Simulation summary

- RhPtCu2 [P4/mmm], neutral platinum-site vacancy (V_Pt), 32-atom cell: r2SCAN meta-GGA density of states within about 0.4 eV of the Fermi level 1.282 states/eV per atom
- Hf4ZrS8Te2 [P3m1]: rev-vdW-DF2 density of states within about 0.4 eV of the Fermi level 0.233 states/eV per atom
- Sr2Mg4Sn3Bi [P-4m2], neutral magnesium-site vacancy (V_Mg) (site 2 of 3), 30-atom cell: r2SCAN meta-GGA (remark: doubtful) density of states within about 0.4 eV of the Fermi level 0.276 states/eV per atom
- MnCo2 [Fd-3m], iron substitutional on manganese (Fe_Mn), 1 in 8: GGA-PBEsol density of states within about 0.4 eV of the Fermi level 1.123 states/eV per atom, spin polarisation near the Fermi level -40.93 %, net spin moment of the cell 52.19 μB, largest spin moment on one atom 3.367 μB
- Y5Ga2Sn [Fmmm], neutral yttrium-site vacancy (V_Y) (14-fold site), 32-atom cell: HSE06 hybrid DFT density of states within about 0.4 eV of the Fermi level 0.603 states/eV per atom
- Ti3Nb2Al2C3 [R3m], Zr substituting for Nb (site 2 of 2), 16.7% Zr: r2SCAN meta-GGA density of states within about 0.4 eV of the Fermi level 0.340 states/eV per atom
- Sr3Pd4Bi2Sb2 [P-3m1]: HSE06 hybrid DFT density of states within about 0.4 eV of the Fermi level 0.272 states/eV per atom
- Pd3Cu5 [Cmmm], neutral Pd vacancy (next to 8 Cu and 4 Pd), 32-atom cell: r2SCAN meta-GGA density of states within about 0.4 eV of the Fermi level 0.417 states/eV per atom
- MgZr3N4 [I4/mmm], As substituting for N (next to 2 Mg and 4 Zr), 1 in 20: r2SCAN+SOC density of states within about 0.4 eV of the Fermi level 0.213 states/eV per atom
- Hf2TiMo3N6 [P1], neutral hafnium-site vacancy (V_Hf) (site 1 of 2), 36-atom cell: optPBE-vdW density of states within about 0.4 eV of the Fermi level 0.344 states/eV per atom
- A15 Nb3Pt [Pm-3n], Ru substituting for Nb, 1 in 24: r2SCAN meta-GGA density of states within about 0.4 eV of the Fermi level 0.995 states/eV per atom
- Cs2NaNbOF5 [I4mm], neutral sodium self-interstitial (Na_i), 30-atom cell: r2SCAN+SOC (remark: doubtful: the average over energy may be far from the value at the Fermi level itself, and can even change the other way) density of states within about 0.4 eV of the Fermi level 0.268 states/eV per atom
- In9Sn2Bi [P4/mmm], neutral tin on the indium site (Sn_In) (site 3 of 4), 24-atom cell: DFT-LDA density of states within about 0.4 eV of the Fermi level 0.507 states/eV per atom
- Sr2Rh3AgSb4 [P-4m2], ruthenium substitutional on rhodium (Ru_Rh) (4-fold site), 16.7% Ru: LDA+SOC density of states within about 0.4 eV of the Fermi level 0.626 states/eV per atom, largest spin moment on one atom 0.005 μB
- tungsten digermanide (WGe2) [I4/mmm], lead substitutional on tungsten (Pb_W), 20% Pb: GGA-PBEsol density of states within about 0.4 eV of the Fermi level 0.380 states/eV per atom
- ScCu6Si2 [P4/mmm], neutral silicon on the copper site (Si_Cu) (12-fold site), 36-atom cell: SG4 density of states within about 0.4 eV of the Fermi level 0.327 states/eV per atom